First-principles data

[vdW-DF-cx] Ba2SiSe2S2 (P21/m): calculated minimum direct band gap = 2.749 eV